Computed values

triclinic SbICl6 [P-1, no. 2] was studied in r²SCAN+rVV10 shifted to the HSE06 gap, where its principal refractive index at 589 nm (25° from b) equals 1.87, its refractive index at 589 nm in a direction 13° from the a axis equals 2.08 and its RI at 589 nm (40° from the c axis) equals 2.50. orthorhombic W2MgO6 [Pmn21, no. 31] was studied in r²SCAN+U shifted to the HSE06 gap, where its n (E ∥ a, λ = 589 nm) equals 2.78, its nb(589 nm) equals 1.83 and its refractive index along the c axis at 589 nm equals 1.54. Within r²SCAN+rVV10 shifted to the HSE06 gap, monoclinic C7H6K3N3O4PbS3 [P21/m, no. 11] is found to have a RI at 589 nm (23° from the c axis) of 1.68, a nb(589 nm) of 1.77 and a refractive index at 589 nm in a direction 40° from the a axis of 1.96. rhombohedral BaGeF6 [R-3m, no. 166] was studied in r²SCAN shifted to the HSE06 gap, where its ordinary refractive index at 589 nm equals 1.49 and its refractive index along the c axis at 589 nm equals 1.50. triclinic CrCa4N4 [P-1, no. 2] was studied in r²SCAN shifted to the HSE06 gap, where its refractive index at 589 nm in a direction 8° from the a axis equals 2.52, its RI (λ = 589 nm, close to the ac-plane normal) equals 2.96 and its RI at 589 nm (8° from the c axis) equals 3.19. Within r²SCAN+rVV10 shifted to the HSE06 gap, monoclinic C10H8HgI2N2S2 [C2/c, no. 15] is found to have a RI at 589 nm (25° from the c axis) of 1.89, a nb(589 nm) of 1.90 and a refractive index at 589 nm in a direction 20° from the a axis of 2.19. rhombohedral RbFrI2 [R-3m, no. 166] was studied in r²SCAN shifted to the HSE06 gap+SOC, where its ordinary refractive index at 589 nm equals 1.75 and its refractive index along the c axis at 589 nm equals 1.76. rhombohedral IrAuS2 [R-3m, no. 166] was studied in r²SCAN shifted to the HSE06 gap, where its ordinary refractive index at 589 nm equals 3.39 and its refractive index along the c axis at 589 nm equals 3.64. Dy2TiO5 [Pnma] was studied in r²SCAN shifted to the HSE06 gap, where its n (E ∥ a, λ = 589 nm) equals 2.01, its nb(589 nm) equals 2.00 and its refractive index along the c axis at 589 nm equals 2.02. Within r²SCAN shifted to the HSE06 gap, orthorhombic GaCa3N3 [Cmce, no. 64] is found to have a n (E ∥ a, λ = 589 nm) of 2.43, a nb(589 nm) of 2.42 and a refractive index along the c axis at 589 nm of 2.36. Within r²SCAN+rVV10 shifted to the HSE06 gap, monoclinic SmTlSiSe4 [P21/m, no. 11] is found to have a refractive index at 589 nm in a direction 36° from the a axis of 2.76, a nb(589 nm) of 2.79 and a RI at 589 nm (18° from the c axis) of 2.85. Within r²SCAN+rVV10 shifted to the HSE06 gap, orthorhombic Bi2GaLiK2 [Ibam, no. 72] is found to have a n (E ∥ a, λ = 589 nm) of 3.69, a nb(589 nm) of 3.56 and a refractive index along the c axis at 589 nm of 4.46. Within r²SCAN+rVV10 shifted to the HSE06 gap, C8H2O3Cl2 [C2/c] is found to have a RI at 589 nm (28° from the c axis) of 1.53, a refractive index at 589 nm in a direction 29° from the a axis of 2.11 and a nb(589 nm) of 2.22. Within r²SCAN+rVV10 shifted to the HSE06 gap, tetragonal OsRb2O2Cl4 [I4/mmm, no. 139] is found to have an ordinary refractive index at 589 nm of 1.84 and a refractive index along the c axis at 589 nm of 2.10. Within r²SCAN+U shifted to the HSE06 gap, monoclinic W2MnKO8 [C2/m, no. 12] is found to have a refractive index at 589 nm in a direction 31° from the a axis of 1.83, a nb(589 nm) of 1.87 and a RI at 589 nm (35° from the c axis) of 1.87. BaV(PO4)2 [C2/m] was studied in r²SCAN+U shifted to the HSE06 gap, where its RI at 589 nm (16° from the c axis) equals 1.80, its principal refractive index at 589 nm (3° from b) equals 1.81 and its refractive index at 589 nm in a direction 22° from the a axis equals 1.96.